With DFT-PBEsol, we obtain for Ba4PtNi (C2/m) (fixed Ba4PtPd cell) a density of states within about 0.2 eV of the Fermi level of 0.503 states/eV per atom.
With DFT-PBEsol, we obtain for FeCoPtPd (Pmmm) a density of states within about 0.2 eV of the Fermi level of 0.749 states/eV per atom, a mean Fermi velocity of 3.495 10⁵ m/s, a spin polarisation near the Fermi level of -51.89 %, a largest spin moment on one atom of 2.985 μB and an orbital moment of the most magnetic element of 0.066 μB.
Calculations on LaPt4AuGa2 (R-3m) (fixed LaPt4CuGa2 cell) with DFT-PBEsol yield a density of states within about 0.2 eV of the Fermi level of 0.449 states/eV per atom.
Calculations on W3Pt (Pm-3n) with hybrid DFT (HSE06) yield a density of states within about 0.2 eV of the Fermi level of 0.763 states/eV per atom, a shear modulus (Hill average) of 97.52 GPa, a Young's modulus (Hill average) of 266.0 GPa, an elastic constant C11 of 628.2 GPa, an elastic constant C12 of 174.6 GPa and an elastic constant C44 of 50.89 GPa.
Calculations on Zr8MnNi (C2/m) (uniaxially strained by +1.5% along [010]) with DFT (LDA) yield a density of states within about 0.2 eV of the Fermi level of 1.280 states/eV per atom.
With DFT (LDA), we obtain for TiAu2 (I4/mmm) (+3.6% shear strain between [100] and [001]) a density of states within about 0.2 eV of the Fermi level of 0.719 states/eV per atom, a mean Fermi velocity of 1.607 10⁵ m/s and a largest spin moment on one atom of 0.000 μB.
With DFT (LDA), we obtain for B11 TiAu (P4/nmm) (+1.6% uniaxial strain along [001]) a density of states within about 0.2 eV of the Fermi level of 0.494 states/eV per atom, a mean Fermi velocity of 4.152 10⁵ m/s, an energy relative to the unstrained cell of 1.328 meV/atom and a uniaxial stress, positive in tension of 1.807 GPa.
Calculations on cubic Pt3Al ((110) in-plane biaxial strain of +1.6%) with DFT-PBEsol yield a density of states within about 0.2 eV of the Fermi level of 0.675 states/eV per atom, a mean Fermi velocity of 3.815 10⁵ m/s, an energy relative to the unstrained cell of 10.06 meV/atom and a mean in-plane stress, positive in tension of 6.714 GPa.
Calculations on B2 RuAl (Pm-3m) (+4.5% shear strain between [001] and [110]) with DFT (r2SCAN) yield a density of states within about 0.2 eV of the Fermi level of 0.744 states/eV per atom, a mean Fermi velocity of 5.826 10⁵ m/s, an energy relative to the unstrained cell of 11.59 meV/atom and a shear stress of 6.261 GPa.
Calculations on SmAg2Ge2 (I4/mmm) with DFT (r2SCAN) yield a density of states within about 0.2 eV of the Fermi level of 0.898 states/eV per atom, a spin polarisation near the Fermi level of 70.02 % and a largest spin moment on one atom of 5.338 μB.
With DFT-PBEsol, we obtain for InCuFe2S4 (I-42m) a density of states within about 0.2 eV of the Fermi level of 0.869 states/eV per atom and a largest spin moment on one atom of 2.645 μB.
With HSEsol, we obtain for NiAgPd2In2 (P3m1) (fixed NiAgCu2In2 cell) a density of states within about 0.2 eV of the Fermi level of 0.309 states/eV per atom.
With SOGGA, we obtain for PuOs2 (Fd-3m) a density of states within about 0.2 eV of the Fermi level of 2.166 states/eV per atom, a spin polarisation near the Fermi level of 75.34 %, a shear modulus (Hill average) of 40.05 GPa, a Young's modulus (Hill average) of 114.2 GPa, an elastic constant C11 of 293.5 GPa and an elastic constant C12 of 234.8 GPa.
With DFT (r2SCAN), we obtain for Ni3Ga2Se2 (R-3m) a density of states within about 0.2 eV of the Fermi level of 0.511 states/eV per atom.
With hybrid DFT (HSE06), we obtain for Hf3Fe4Al (R-3m) a density of states within about 0.2 eV of the Fermi level of 0.336 states/eV per atom.
Calculations on TaHfW4 (C2/m) with N12 yield a density of states within about 0.2 eV of the Fermi level of 0.619 states/eV per atom.